DFT results

Within r²SCAN, the PtPd2Ni4 (11-20) surface [R3m, No. 160] (film thickness 6.6 Å) is found to have a net magnetic moment μ of 0.67 Bohr magnetons per atom.
Within rSCAN, Ba3CaO4 [Pm-3m] is found to have a ΔH_f of -2.78 eV/atom.
Within r²SCAN, a neutral Cu vacancy in IrCu2Al3 [P4/mmm] (24-atom cell, from the pure elements) is found to have a ΔE_f of 0.22 eV.
Within LDA+SOC, the (001) surface of VO [P4/nmm] (17.9 Å film) (remark: doubtful: it includes the strain energy of another functional's geometry) is found to have a surface formation energy of 0.40 J m⁻².
the BaAgAsTe3 (110) surface [P2_1/m, No. 11] (film thickness 7.8 Å) was studied in PBEsol, where its electron affinity (EA) equals 3.37 eV.
Within HSE03, Hf4Ti3N7 [R3m, No. 160] is found to have an average DOS within approximately ±0.4 eV of the Fermi level of 0.320 states/eV per atom.
The (10-10) surface of CaCuBi [P63mc] (15.9 Å film) was studied in r²SCAN (remark: doubtful: so small a gap may close between the k-points), where its computed electronic band gap equals 0.06 eV.
the CuZn3Ga (110) surface [Cmcm, No. 63] (film thickness 8.1 Å) was studied in LDA, where its average DOS within approximately ±0.2 eV of the Fermi level equals 0.330 states/eV per atom.